Si (silicon) [Fd3̄m], interstitial F at the Frank partial of interstitial type, Burgers vector 1/3⟨111⟩, line along ⟨110⟩, fault plane (111), core structure: 5/7 ring, with every atom fourfold, one defect per 15.4 Å of line / HSE06 on r2SCAN geometries (remark: the same calculation in r2SCAN missed its lab check) / dislocation binding energy for a Fermi level 0.19 eV above the valence band maximum, positive if attractive 1.18 eV / dislocation binding energy for a Fermi level 0.8 eV above the valence band maximum, positive if attractive 1.18 eV
SiC (silicon carbide) [P6₃mc], interstitial C at the Si core of the basal 30° Shockley partial, 4H polytype, Burgers vector 1/3⟨1-100⟩, line along ⟨11-20⟩, glide plane (0001), core structure: glide set, with its core atoms paired along the line, one defect per 12.3 Å of line / HSE06 on r2SCAN geometries (remark: the same calculation in r2SCAN missed its lab check in Si) / dislocation binding energy for a Fermi level 0.72 eV above the valence band maximum, positive if attractive 2.35 eV / dislocation binding energy for a Fermi level 2.96 eV above the valence band maximum, positive if attractive 2.37 eV
GaAs (gallium arsenide) [F4̄3m], Ga vacancy at the Ga core of the 90° Shockley partial, Burgers vector 1/6⟨112⟩, line along ⟨110⟩, glide plane (111), core structure: glide set, with the double-period reconstruction, one defect per 16.0 Å of line / dielectric-dependent r2SCAN hybrid on r2SCAN geometries (remark: the same calculation in r2SCAN missed its lab check in Si; includes the potential of a charged line, which depends on the cell) / defect–dislocation binding energy at midgap EF, q = +1 at the core and q = -2 in the bulk, positive for attraction 1.90 eV
W (tungsten) [Im3̄m], interstitial Cl at the 1/2⟨111⟩ 71° mixed dislocation, Burgers vector b = 1/2⟨111⟩, ξ = ⟨111⟩, glide on (110), linear defect density of 1 per 8.2 Å / PBEsol (remark: the same calculation in r2SCAN missed its lab check) / defect–dislocation binding energy, positive for attraction 6.14 eV
Cu (copper) [Fm3̄m], interstitial S at the 1/2⟨110⟩ 60° dislocation, Burgers vector b = 1/2⟨110⟩, ξ = ⟨110⟩, glide on (111), linear defect density of 1 per 7.6 Å / RPBE on PBEsol geometries (remark: the same calculation in r2SCAN missed its lab check) / defect–dislocation binding energy, positive for attraction 1.20 eV
GaN (gallium nitride) [P6₃mc], interstitial F at the threading screw (c-type) dislocation, pure screw, b = [0001] along its own line, minimum-energy core found, single defect in a cell 10.4 Å long along the line / HSE06 on r2SCAN geometries (remark: the same calculation in r2SCAN missed its lab check in Si; the core shifts or is rebuilt, so it depends on the defects' spacing) / dislocation binding energy for a Fermi level 1.36 eV above the valence band maximum, positive if attractive 3.53 eV / dislocation binding energy for a Fermi level 3.07 eV above the valence band maximum, positive if attractive 1.79 eV
Mo (molybdenum) [Im3̄m], Ti on Mo's site at the 1/2⟨111⟩ 71° mixed dislocation, Burgers vector b = 1/2⟨111⟩, ξ = ⟨111⟩, glide on (110), linear defect density of 1 per 8.1 Å / RPBE on PBEsol geometries (remark: the same calculation in r2SCAN missed its lab check in other metals; only the best place tried, as it's hardly bound or is repelled) / defect–dislocation binding energy, positive for attraction 0.02 eV
Co (cobalt) [P6₃/mmc], Co vacancy at the prismatic ⟨a⟩ edge dislocation, b = 1/3⟨11-20⟩, line direction [0001], slip plane (11̄00), one defect per 8.2 Å of dislocation line / r2SCAN on RPBE geometries (remark: this method missed its lab check in other metals; this method wrongly puts fcc cobalt below hcp) / defect–dislocation binding energy, positive for attraction 1.10 eV
Rh (rhodium) [Fm3̄m], interstitial S at the 1/2⟨110⟩ 60° dislocation, Burgers vector b = 1/2⟨110⟩, ξ = ⟨110⟩, glide on (111), linear defect density of 1 per 8.0 Å / r2SCAN on PBEsol geometries (remark: this method missed its lab check in other metals) / defect–dislocation binding energy, positive for attraction 2.03 eV
Ge (germanium) [Fd3̄m], Ge vacancy at the Lomer edge dislocation, Burgers vector 1/2⟨110⟩, line along ⟨110⟩, glide plane (001), core structure: 5/7 ring, one defect per 16.1 Å of line / HSE06 on r2SCAN geometries (remark: the same calculation in r2SCAN missed its lab check in Si; an electronic state is unsure; the crystal between the cell's cores is strongly sheared) / dislocation binding energy for a Fermi level 0.05 eV above the valence band maximum, positive if attractive 1.49 eV / dislocation binding energy for a Fermi level 0.14 eV above the valence band maximum, positive if attractive 1.49 eV